Calculated properties

Formula; Space group; System; Functional; Remark; Result
GeTiO3; P4mm; -; PBE; -; "frequency of the lowest Γ-point optical mode (negative values denote imaginary frequencies) -94.24 cm^-1; direction-averaged optical dielectric constant 5.804; isotropically averaged refractive index n(λ → ∞) 2.409; optical anisotropy Δn (ne − no) -0.027"
B2NP; P-6m2; -; MACE-MPA-0 (machine-learned potential); doubtful: it includes the strain energy of another functional's geometry; formation enthalpy 0.07 eV/atom
HfSTe; -; ultrathin sheet; PET-MAD-S 1.6 (machine-learned potential); -; frequency of the lowest Γ-point optical mode (negative values denote imaginary frequencies) 95.97 cm^-1
Al2NP; P3m1; -; MACE-MPA-0 (machine-learned potential); without LO-TO splitting; maximum zone-center phonon frequency (no LO-TO splitting) 642 cm^-1